First-principles data

Compound & Symmetry & Case & Theory & Remark & Result \\
\hline
ZrPt$_3$Si$_2$Ge$_2$ & Pm, no. 6 & - & PBE & - & electronic density of states near the Fermi level (within about 0.2 eV) 0.513 states/eV per atom \\
Gd$_3$InC & Pm$\bar{3}$m, no. 221 & - & PBE & - & largest atomic spin magnetic moment 6.816 μ_B \\
SnGeSe$_2$ & - & nanosheet & PBE & doubtful & valence band maximum below the vacuum level 4.73 eV \\
KYF$_4$ (potassium yttrium tetrafluoride) & R$\bar{3}$m, no. 166 & uniaxial ε_[11$\bar{2}$0] = -3.6%, ε$_⊥$ = 0 & PET-MAD-S 1.6 (machine-learned potential) & - & energy relative to the unstrained structure 7.580 meV per atom; axial stress under uniaxial loading (tensile positive) -4.377 GPa \\
KGaSTe & R3m, no. 160 & - & PET-MAD-S 1.6+D3(BJ) (machine-learned potential) & - & formation energy per atom -0.85 eV per atom \\
GaAlP2 & R3m & - & LDA & - & VRH shear modulus G 52.51 GPa; Hill-averaged Young's modulus 131.7 GPa; elastic stiffness coefficient c$_{11}$ 169.0 GPa; elastic stiffness coefficient c$_{12}$ 54.64 GPa; elastic stiffness coefficient c$_{13}$ 44.40 GPa \\
CaFeO$_2$ & P4/mmm, no. 123 & - & PBEsol & - & bulk modulus B$_0$ 128 GPa \\
BaCuPbO$_4$ & I4mm, no. 107 & - & PBEsol & - & V/N 13.7 A^3/atom \\
CuZr & Cm, no. 8 & +0.8% [100] uniaxial strain & EAM (force field) & doubtful: it relaxed to a cell whose proportions differ from the given one's by over 8% & V/N 18.2 A^3/atom \\
InGa$_2$Al$_2$As$_5$ & Cm, no. 8 & uniaxial ε_[010] = +2%, ε$_⊥$ = 0 & PBE & - & effective mass of electrons 0.03 m0 \\
trigonal tellurium & P3$_2$21, no. 154 & +3.6% [0001] uniaxial strain & rev-vdW-DF2 & - & lowest zone-center optical phonon frequency (negative if imaginary) 74.77 cm⁻¹ \\
La$_2$YScO$_6$ & P3m1, no. 156 & - & vdW-DF & - & theoretical electronic band gap 3.52 eV \\